Calculated properties

OH on anatase TiO$_2$(101) fluorinated to 5.2 nm⁻² terminal F plus 5.2 nm⁻² bridging F, intact molecule, surface coverage 0.86 nm^-2 by r²SCAN+rVV10 -> shortest bond from adsorbate O to surface Ti 2.11 Å, largest change in O-H bond length on adsorption 0.004 Å
boron-doped Si$_3$Ge (P-4m2) with [B_Ge] = 1.5×10²¹ cm⁻³ (12.5% of that sublattice), ordered alloy phase, periodic dopants in the neutral charge state, undoped r2SCAN lattice vectors, spin-orbit effects omitted by TASK on r²SCAN geometries (remark: not checked against measurements) -> dopant scattering potential for holes (rms matrix element times cell volume, between states 0.81 Å⁻¹ apart and 0.34 eV from the band edge) 24 eV Å³
wurtzite GaN with Gd on 8.33% of the cation sites, (0001) film at 0% biaxial strain, one quasi-random Ga44Gd4N48 cell by r²SCAN (remark: not checked against measurements) -> electromechanical coupling kt² 2.7 %
Cl/Si(001)-(2×1), neutral As atom on Si's site, periodic surface cell, 2.36 nm² by rev-vdW-DF2//r²SCAN+rVV10 (remark: r2SCAN+rVV10 missed its lab check) -> segregation energy from the ninth atomic layer to the top atomic layer (negative if favourable) 0.71 eV, segregation energy from the ninth atomic layer to the second atomic layer (negative if favourable) -0.06 eV, segregation energy from the ninth atomic layer to the third atomic layer (between the dimer rows) (negative if favourable) 0.09 eV, segregation energy from the ninth atomic layer to the third atomic layer (under a dimer row) (negative if favourable) -0.04 eV, segregation energy from the ninth atomic layer to the fourth atomic layer (between the dimer rows) (negative if favourable) 0.03 eV, segregation energy from the ninth atomic layer to the fourth atomic layer (under a dimer row) (negative if favourable) -0.03 eV
gaseous LuH3, name: lutetium trihydride by B2GP-PLYP-D3(BJ)//ωB97X-D3(BJ) (remark: not checked against measurements) -> vertical ionization energy 9.54 eV, adiabatic ionization energy (the cation is rearranged) 7.38 eV, vertical electron affinity 0.34 eV, adiabatic electron affinity 0.78 eV, anion vertical detachment energy 0.94 eV
dissociation step *Ru(CO)$_3$ → *Ru(CO)$_2$ + *CO on the (0001) facet of Ru by optB88-vdW//rev-vdW-DF2 (remark: the same calculation in rev-vdW-DF2 missed its lab check; only an estimate, as no saddle converged) -> activation barrier from the adsorbed reactant 0.23 eV
gas-phase reaction TaH5 + NH3 → TaH4(NH2) + H2 by r²SCAN-D4//PBE0-D3(BJ) (remark: not checked against measurements) -> reaction enthalpy at 298 K -150.8 kJ/mol
asymmetric 48.2° grain boundary (5 -7 1)/(-1 -1 1) (Σ15) in CsCl-type RuAl by r²SCAN (remark: not checked against measurements) -> grain boundary energy 1.72 J/m²
O vacancy near the a-Al$_2$O$_3$/c-In$_2$O$_3$(001) (bixbyite) interface, 1.2 Å into the amorphous Al2O3 from interface 1, total charge +1, reaction: H in the O vacancy → the vacancy + H on a nearby anion by r²SCAN (remark: one path at one site in one model; may include a change elsewhere in the stack; only H's modes are counted; not checked against measurements) -> zero-point correction to the forward barrier (with hydrogen) -0.072 eV, zero-point correction to the forward barrier (with deuterium) -0.051 eV, zero-point correction to the reverse barrier (with hydrogen) -0.170 eV, zero-point correction to the reverse barrier (with deuterium) -0.120 eV, zero-point correction to the reaction energy (with hydrogen) 0.097 eV, zero-point correction to the reaction energy (with deuterium) 0.069 eV
SiMe3(OMe) adsorbed on amorphous Al2O3 with 7.2 OH per nm², intact molecule, surface coverage 0.90 nm^-2 by RPA@PBEsol//r²SCAN+rVV10 (remark: not checked against measurements; one small patch, and a learned potential made the glass; the surface is metastable, as it has a lower form) -> adsorption energy (negative if bound) -0.92 eV
CH$_3$CHC on Ni(111) by optB88-vdW//rev-vdW-DF2 (remark: the same calculation in rev-vdW-DF2 missed its lab check) -> formation energy (against CH4(g) and H2(g)) 2.43 eV
o-HfO$_2$ (Pca2₁, polar), film orientation (011), biaxial strain -3%, domain state: single, tensor axes: 1 = long axis, 3 = P direction from the fluorite reference by LDA (remark: not checked against measurements) -> elastic constant C44 92 GPa, elastic constant C55 111 GPa, elastic constant C66 159 GPa
splitting of AlH(CH$_3$)$_2$I* into AlH(CH$_3$)I* and CH$_3$* on the Al$_3$Ta(110) surface with aluminum as the outermost layer by RPBE//rev-vdW-DF2 -> activation barrier from the adsorbed reactant 1.04 eV
β-phase Si$_3$N$_4$(0001) covered by 6.0 OH and 6.0 NH per nm², reaction O-H* + Ru(tmm)(CO)3 → O-Ru(CO)3(tmm·H)* (Ru(tmm)(CO)3 = tricarbonyl(trimethylenemethane)ruthenium) at a full inhibitor layer of (dimethylamino)trimethylsilane (bound by SiMe3(NMe2) + H* → SiC3H9* + C2H7N; 2.0 per nm²), less one molecule per cell,, 1.50 nm² periodic slab, gas held at 10 Pa by transition-state theory on optB88-vdW//r²SCAN+rVV10 (remark: not checked against measurements; the product can fall back, so it assumes a further step that takes 1 s; the slab has a lower form; with estimated vibrations) -> log10 of the net rate per site in s⁻¹, ignoring competing reactions (150 °C) -7.0, log10 of the net rate per site in s⁻¹, ignoring competing reactions (250 °C) -7.3, log10 of the net rate per site in s⁻¹, ignoring competing reactions (350 °C) -8.4
Si0.5Ge0.5(100), with OH on each dimer's Si and H on its Ge, on alternate sides of the row, band of the Si-O stretch of OH bonded to Si (mixed with the bend of OH bonded to Si; motion of the slab's own bonds; the lower in wavenumber of 2 such; 4 modes per cell), supercell cross-section 1.2 nm² by r²SCAN+rVV10 (remark: not checked against measurements; this method's intensities are noisy on Si and Ge, and weak ones by twofold or more; one random arrangement of the alloy) -> infrared intensity (per cell, field normal to the surface) 310 km/mol
the aqueous cleavage of the Si-N bond of Si(NH2)3-NHSiH3 (a cluster model of silicon nitride) by HF with HCl, 3 further explicit waters, etchant at 1 mol/L, its parts already together, associative path by ωB97M-V/SMD//B3LYP-D4 (remark: this method missed its lab check; the change with temperature is unreliable; probably overstates the barrier, as another protonated group would leave first; ωB97M-V's Si-N barriers are far below those from measured etch rates) -> Gibbs energy barrier at 80 °C (largest rise from the reactants or any minimum reached first) 56.0 kJ/mol, log10 of the Eyring rate per bond in s⁻¹ (80 °C, 1 mol/L of preassociated etchant) 4.6
amorphous Ga-Zn-O with Ga:Zn = 5:1, nearest metal to an H on metal at interstitial H (charge -1) by HSE06 on r²SCAN geometries (remark: such values missed their lab check; a learned potential made the glass; some sites include a lasting rearrangement of the glass; most sites probably have a lower form) -> size of the quadrupole coupling C_Q of ⁷¹Ga (mean over 7 sites where that is Ga) 23.0 MHz, size of the quadrupole coupling C_Q of ⁷¹Ga (lowest of 7 sites where that is Ga) 10.3 MHz, size of the quadrupole coupling C_Q of ⁷¹Ga (highest of 7 sites where that is Ga) 36.5 MHz, scatter (1σ) of the size of the quadrupole coupling C_Q of ⁷¹Ga (over 7 sites where that is Ga) 9.7 MHz, size of the quadrupole coupling C_Q of ⁷¹Ga (mean over the 3 sites where it's bonded to 3 O and 1 H) 18.5 MHz, size of the quadrupole coupling C_Q of ⁷¹Ga (mean over the 3 sites where it's bonded to 4 O and 1 H) 25.0 MHz
a-InGaZnO$_4$ at a low density of 5.53 g/cm³, O atom (neighbours Ga at 1.86 Å (which has 4 O), Zn at 2.03 Å (4 O), In at 2.14 Å (5 O), In at 2.38 Å (5 O); 2.5 Å from the defect) at interstitial H (charge -1; as H on metal; nearest metals In at 1.8 Å, In at 2.0 Å, In at 3.3 Å, Zn at 3.4 Å and Ga at 3.4 Å) by LAK ΔSCF on r²SCAN geometries (remark: not checked against measurements; a learned potential made the glass; usually not the lowest form at this charge; without the cell's charged background, about 0.2 eV higher per unit of positive charge) -> core-level O 1s binding-energy shift (relative to its element's mean in the defect-free film) -0.08 eV
tetragonal (P42/nmc) HfO2 with C on 3.12% of the cation sites, stress-free, one quasi-random Hf31CO64 cell by HSE06 (remark: not checked against measurements; the tetragonal cell is distorted, and is tetragonal only on average) -> shortest edge of the pseudocubic cell 5.061 Å, middle edge of the pseudocubic cell 5.092 Å, longest edge of the pseudocubic cell 5.207 Å
cubic iridium (Fm-3m), Al_Ir + H_i defect complex, 108-site supercell, pair separation 2.14 Å, 4 common host neighbors, H coordinated by 5 Ir by r²SCAN -> change in the relaxation volume on pairing 0.0 Å³, largest displacement of a host atom 0.06 Å, Bader charge of Al 2.25 e, shortest Al-Ir distance 2.66 Å, displacement of Al off the lattice site 0.08 Å, Bader charge of H -0.06 e
gas-phase reaction ScCl2Br → ScCl2 + Br by a collision-limit estimate on r²SCAN-D4//PBE0-D3(BJ) (remark: not checked against measurements) -> log10 of an upper bound on the high-pressure rate constant in s⁻¹ (200 °C) -31.9, log10 of an upper bound on the high-pressure rate constant in s⁻¹ (300 °C) -23.5, log10 of an upper bound on the high-pressure rate constant in s⁻¹ (400 °C) -17.5
Si_i in amorphous Ti$_{42}$Si$_8$N$_{50}$, initially placed in the largest voids and relaxed, averaged over sites by r²SCAN (remark: a learned potential made the glass) -> Bader charge of Si (at rest) 0.69 e, Bader volume of Si (at rest) 15.1 Å³, magnetic moment of Si (at rest) 0.0 μB, distance from Si to its nearest atom (at rest) 1.93 Å
TiN(111) covered by 2/3 ML O + 1/3 ML OH, both on the N sites that continue the bulk lattice, N atom (in C4H12N, which has no bond to the surface; bonded to 3 H and C; donating 2 H bonds to O) of reacted BuNH2 (turned into C4H12N (with H from the slab, with no bond to the surface)), surface coverage 1.08 nm⁻² by r²SCAN ΔSCF on r²SCAN+rVV10 geometries (remark: its lab check passed, but had no case like this; an idealized termination; other products may be lower; the hole is probably overscreened in this small cell; a charge-transfer final state, so the main line may lie higher) -> core-level N 1s binding energy (from the Fermi level, calibrated to one measured line) 402.37 eV, core-level N 1s binding-energy shift (relative to the substrate's own line) 5.15 eV, final-state (screening) part of the N 1s shift (relative to the substrate's own line) 2.46 eV
monoclinic HZO (Pc), point defect Al$_{\mathrm{Hf}}$, polar orthorhombic phase, Hf and Zr in alternate (001) planes, charge +1, spin 1, about C1 symmetry, nucleus: O with 2 Hf at 2.09 to 2.19 Å, 1 Zr at 2.23 Å and 1 O at 2.26 Å, 4.97 Å from the atom with the most spin by HSE06 (remark: a lower, rearranged state exists) -> principal ¹⁷O hyperfine value (smallest in size) -0.07 MHz, principal ¹⁷O hyperfine value (middle in size) -0.68 MHz, principal ¹⁷O hyperfine value (largest in size) -86.4 MHz, core-polarization part of the isotropic ¹⁷O hyperfine coupling 24.7 MHz